Simulation summary

Crystal & Case & Method & Remark & Result \\
\hline
gas-phase dissociative ionization e⁻ + GaMe2(nPr) → GaMe2 + nPr⁺ (rearranged) + 2 e⁻ & - & r2SCAN-D4//ωB97X-D3(BJ) & not checked against measurements & thermochemical threshold E$_{th}$(0 K) 10.04 eV \\
BPSG (Si$_{28}$B$_{6}$P$_{4}$O$_{75}$ model, Si:B:P = 14:3:2) & reaction P=O + H2O → P(OH)-OH of one molecule with one P=O bond, at one 1.46 Å bond picked for a low product, with the attacked P bonded to 4 O, and the double bond's O to 1 P & transition-state theory on r2SCAN+rVV10 & not checked against measurements; the glass is a bond-switching model; other bonds change too; no tunnelling or back reaction & log10 of the rate in s⁻¹, normalized per bond, at the equilibrium gas loading for 1 bar and 400 °C -6.0; log10 of the rate in s⁻¹, normalized per bond, at the equilibrium gas loading for 1 bar and 900 °C -1.4 \\